{"formula": "Mn3Rh5", "sg": "Amm2", "xc": "r²SCAN", "resistivity times mean free path along worst axis [×10⁻¹⁶ Ω m²]": 13.6, "spin polarisation of current [%]": -7}
{"formula": "TiFePd2", "sg": "No. 123", "xc": "r²SCAN", "resistivity times mean free path along worst axis [×10⁻¹⁶ Ω m²]": 14.7, "spin polarisation of current [%]": -45}
{"formula": "Y4Mg3Ru2", "sg": "No. 10", "xc": "r²SCAN", "resistivity times mean free path along worst axis [×10⁻¹⁶ Ω m²]": 28.2}
{"formula": "NaV2Br6", "sg": "No. 12", "xc": "r2SCAN+U+rVV10", "resistivity times mean free path along worst axis [×10⁻¹⁶ Ω m²]": 573, "spin polarisation of current [%]": 100}
{"formula": "Y2Ni2Ir", "sg": "No. 15", "xc": "r²SCAN", "resistivity times mean free path along worst axis [×10⁻¹⁶ Ω m²]": 28.5}
{"formula": "ZrPdCu2", "sg": "No. 63", "xc": "r²SCAN", "resistivity times mean free path along worst axis [×10⁻¹⁶ Ω m²]": 29.9}
{"formula": "NiRhCu6", "sg": "Amm2", "xc": "r²SCAN", "resistivity times mean free path along worst axis [×10⁻¹⁶ Ω m²]": 16.7}
{"formula": "Ta3Ru4Ge", "sg": "No. 47", "xc": "r²SCAN", "resistivity times mean free path along worst axis [×10⁻¹⁶ Ω m²]": 27.2}
{"formula": "Sr2GaSi2", "sg": "No. 12", "xc": "r²SCAN", "resistivity times mean free path along worst axis [×10⁻¹⁶ Ω m²]": 70.9}
{"formula": "Rh3IrCu", "sg": "P-1", "xc": "r²SCAN", "resistivity times mean free path along worst axis [×10⁻¹⁶ Ω m²]": 11.3}
{"formula": "Ba2CaPt4Sn3", "sg": "P-4m2", "xc": "r²SCAN", "resistivity times mean free path along worst axis [×10⁻¹⁶ Ω m²]": 30.3}
{"formula": "Mg2PdAl6", "sg": "No. 164", "xc": "r²SCAN", "resistivity times mean free path along worst axis [×10⁻¹⁶ Ω m²]": 15.5}